Computed values

the MoP(0001) [P-6m2]/Co(0001) [P63/mmc] interface, fit 2 was studied in r2SCAN+rVV10, where its work of interfacial separation equals 4.90 J/m2, its shortest interatomic distance across the interface equals 2.43 Å and its ΔΦ (MoP relative to Co) equals -0.867 eV.
Pnma Sr2Si(100) on R-3c Al2O3(01-12) was studied in r2SCAN+rVV10, where its work of interfacial separation equals 0.990 J/m2, its shortest interatomic distance across the interface equals 2.36 Å and its interfacial dipole energy equals -1.25 eV.
Within r2SCAN+rVV10, Fm-3m HfO2(111) on Fm-3m SrO(100) is found to have a work of interfacial separation of 0.784 J/m2, a shortest interatomic distance across the interface of 1.93 Å and an interfacial dipole energy of 1.67 eV.
Within r2SCAN+rVV10, the YTaO4(001) [P2/c]/GaAs(110) [F-43m] interface is found to have a work of interfacial separation of 0.808 J/m2, a shortest interatomic distance across the interface of 1.94 Å and an interfacial dipole energy of -0.523 eV.
the BiInO3(110) [Pna21]/ZnTe(100) [F-43m] interface, fit 2 was studied in r2SCAN+rVV10, where its work of interfacial separation equals 0.889 J/m2, its shortest interatomic distance across the interface equals 1.84 Å and its interfacial dipole energy equals -1.99 eV.
In the lab, Pb on MgO shows a work of adhesion of 0.57 J/m² ((100) face, solid metal particles, ultrahigh vacuum, adsorption calorimetry). Within r2SCAN+rVV10, Pb(111) on a MgO(110) substrate (remark: this method failed a lab check: a work of adhesion's change between two substrates) is found to have a work of separation (WoS) of 0.930 J/m2, an interfacial work of adhesion (bounded above by 2γ of the metal) of 0.925 J/m2 and a contact angle of 8.85 deg.
Within r2SCAN+rVV10, F-43m ScNiBi(110) on R-3m Sr3P2O8(01-12) is found to have a work of interfacial separation of 0.811 J/m2, a shortest interatomic distance across the interface of 2.07 Å and an interfacial dipole energy of 1.19 eV.
Within r2SCAN+rVV10, P63/mmc AuSn(10-11) on Cmc21 Ag2GeS3(100) (remark: this method failed a lab check: work of separation) is found to have a work of interfacial separation of 0.730 J/m2.
Cmcm Nb2B3(010) on P63mc CdS(10-10) was studied in r2SCAN+rVV10 (remark: this method failed a lab check: work of separation), where its work of interfacial separation equals 1.76 J/m2.
Within r2SCAN+rVV10, the TiW(110) [Fd-3m] [bcc (110)]/Ag2MoO4(110) [Fd-3m] interface (remark: this method failed a lab check: work of separation) is found to have a work of interfacial separation of 3.84 J/m2.
P4/nmm HfSiS(001) on I-42d ZnSnSb2(110) was studied in r2SCAN+rVV10 (remark: this method failed a lab check: work of separation), where its work of interfacial separation equals 0.277 J/m2.
the TmAu(100) [Pm-3m]/YSF(10-10) [P63/mmc] interface was studied in r2SCAN+rVV10 (remark: this method failed a lab check: work of separation), where its work of interfacial separation equals 1.21 J/m2.
the ScPt(110) [Pm-3m]/PtSi(101) [Pnma] interface was studied in r2SCAN+rVV10, where its work of interfacial separation equals 2.96 J/m2, its shortest interatomic distance across the interface equals 2.55 Å and its ΔΦ (ScPt relative to PtSi) equals -1.39 eV.
Within r2SCAN+rVV10, the PrPt2(111) [Fd-3m]/Au(111) [Fm-3m] interface, fit 2 is found to have a work of interfacial separation of 2.86 J/m2, a shortest interatomic distance across the interface of 2.70 Å and a ΔΦ (PrPt2 relative to Au) of -1.09 eV.
Within r2SCAN+rVV10, the TlF(100) [Pbcm]/SnWO4(010) [Pnna] interface is found to have a work of interfacial separation of 0.259 J/m2, a shortest interatomic distance across the interface of 3.55 Å and an interfacial dipole energy of -0.242 eV.
the Ca2ZnN2(001) [I4/mmm]/TaON(100) [P21/c] interface was studied in r2SCAN+rVV10, where its work of interfacial separation equals 1.29 J/m2, its shortest interatomic distance across the interface equals 2.48 Å and its interfacial dipole energy equals -2.94 eV.
Within r2SCAN+rVV10, Pnma Cr3C(001) on P21/m MoTe2(001) is found to have a work of interfacial separation of 1.97 J/m2, a shortest interatomic distance across the interface of 2.53 Å and a ΔΦ (Cr3C relative to MoTe2) of -0.270 eV.
Fm-3m Mg2Si(110) on I-42d CuInSe2(101) was studied in r2SCAN+rVV10, where its work of interfacial separation equals 1.15 J/m2, its shortest interatomic distance across the interface equals 2.56 Å and its interfacial dipole energy equals -0.947 eV.
Within r2SCAN+rVV10, the BaPd(010) [Cmcm]/WC(10-10) [P-6m2] interface is found to have a work of interfacial separation of 1.66 J/m2, a shortest interatomic distance across the interface of 2.67 Å and a ΔΦ (BaPd relative to WC) of -3.29 eV.
Within r2SCAN+rVV10, P4/nmm CuMnAs(001) on Fm-3m Cu(100) is found to have a work of interfacial separation of 3.33 J/m2, a shortest interatomic distance across the interface of 2.36 Å and a ΔΦ (CuMnAs relative to Cu) of 0.104 eV.
Within r2SCAN+rVV10, the IrO2(110) [P42/mnm]/CrB(010) [Cmcm] interface is found to have a work of interfacial separation of 3.95 J/m2, a shortest interatomic distance across the interface of 1.73 Å and a ΔΦ (IrO2 relative to CrB) of 1.86 eV.
Within r2SCAN+rVV10, the NaO(0001) [P-62m]/CrBr3(0001) [R-3] interface is found to have a work of interfacial separation of 0.298 J/m2, a shortest interatomic distance across the interface of 2.89 Å and an interfacial dipole energy of -1.89 eV.
the Ag(111) [Fm-3m]/CsN3(100) [I4/mcm] interface was studied in r2SCAN+rVV10 (remark: this method failed a lab check: work of separation), where its work of interfacial separation equals 0.400 J/m2.
the Sn(100) [I41/amd]/WN(10-10) [P-6m2] interface, fit 3 was studied in r2SCAN+rVV10, where its work of interfacial separation equals 0.812 J/m2, its shortest interatomic distance across the interface equals 2.35 Å and its ΔΦ (Sn relative to WN) equals -0.903 eV.